{"formula": "Fe3N", "sg": "P6322", "case": "spins parallel", "xc": "PBEsol", "a [Å]": 4.578, "lattice constant c [Å]": 4.264, "ρ [g/cm³]": 7.789, "mean nearest-neighbor separation [Å]": 1.877, "experiment": "Fe3N (P6322): density 7.36 g/cm³; Fe3N (ε, P6322): a = 4.7, c = 4.38 Å"}
{"formula": "InSe", "sg": "C2/m", "case": "+1% [100] uniaxial strain", "xc": "HSE06+D3", "a [Å]": 11.64, "lattice parameter b [Å]": 4.076, "lattice constant c [Å]": 5.013, "ρ [g/cm³]": 5.759, "mean nearest-neighbor separation [Å]": 2.668, "smallest first-neighbour distance of selenium [Å]": 2.668, "experiment": "unstrained InSe (phase not stated): density 5.55 g/cm³"}
{"formula": "Nb5Se2", "sg": "I4/mmm", "xc": "rVV10", "a [Å]": 3.396, "lattice constant c [Å]": 23.83, "ρ [g/cm³]": 7.522, "mean nearest-neighbor separation [Å]": 2.785}
{"formula": "YO2", "sg": "C2/m", "xc": "r2SCAN", "a [Å]": 6.721, "lattice parameter b [Å]": 3.745, "lattice constant c [Å]": 6.186, "ρ [g/cm³]": 5.193, "mean nearest-neighbor separation [Å]": 1.992, "angle β between the conventional lattice vectors a and c [°]": 96.66}
{"formula": "Mg4Zn3O7", "sg": "R3m", "xc": "r2SCAN", "a [Å]": 2.993, "lattice constant c [Å]": 51.26, "ρ [g/cm³]": 5.076, "mean nearest-neighbor separation [Å]": 2.108, "smallest first-neighbour distance of oxygen [Å]": 2.092, "maximum first-shell bond length around oxygen [Å]": 2.140}
{"formula": "Fe3Pd3Mn2", "sg": "Pmmm", "case": "+1.6% biaxial strain in the (001) plane", "xc": "r2SCAN", "remark": "not the ground state", "a [Å]": 3.565, "lattice parameter b [Å]": 4.003, "lattice constant c [Å]": 8.006, "ρ [g/cm³]": 8.672, "mean nearest-neighbor separation [Å]": 2.668, "smallest first-neighbour distance of iron [Å]": 2.661}
{"formula": "SrMgSi", "sg": "Pnma", "xc": "PBEsol", "a [Å]": 7.734, "lattice parameter b [Å]": 4.570, "lattice constant c [Å]": 8.377, "ρ [g/cm³]": 3.141, "mean nearest-neighbor separation [Å]": 2.921}
{"formula": "Ti2Mo5Co", "sg": "Pmmm", "case": "+3% [100] uniaxial strain", "xc": "PBEsol", "a [Å]": 3.205, "lattice parameter b [Å]": 4.334, "lattice constant c [Å]": 8.547, "ρ [g/cm³]": 8.873, "mean nearest-neighbor separation [Å]": 2.626, "smallest first-neighbour distance of cobalt [Å]": 2.596}
{"formula": "Cr3C2", "sg": "Cmcm", "xc": "r2SCAN", "a [Å]": 2.812, "lattice parameter b [Å]": 9.171, "lattice constant c [Å]": 6.837, "ρ [g/cm³]": 6.781, "mean nearest-neighbor separation [Å]": 1.952, "smallest first-neighbour distance of chromium [Å]": 1.930, "experiment": "Cr3C2 (orthorhombic, Pnma): density 6.68 g/cm³ (theoretical density)"}
{"formula": "SrMoS3", "sg": "Pm-3m", "xc": "r2SCAN", "a [Å]": 4.753, "ρ [g/cm³]": 4.327, "mean nearest-neighbor separation [Å]": 2.573, "smallest first-neighbour distance of molybdenum [Å]": 2.376, "maximum first-shell bond length around molybdenum [Å]": 2.376}
{"formula": "HfZrTiNi4As3P", "sg": "Pm", "case": "-1% biaxial strain in the (001) plane", "xc": "r2SCAN", "a [Å]": 6.204, "lattice parameter b [Å]": 3.671, "lattice constant c [Å]": 7.186, "ρ [g/cm³]": 8.199, "mean nearest-neighbor separation [Å]": 2.413, "smallest first-neighbour distance of arsenic [Å]": 2.339}
{"formula": "Rh3Sn4", "sg": "R-3m", "xc": "PBEsol", "a [Å]": 4.532, "lattice constant c [Å]": 21.99, "ρ [g/cm³]": 9.980, "mean nearest-neighbor separation [Å]": 2.729}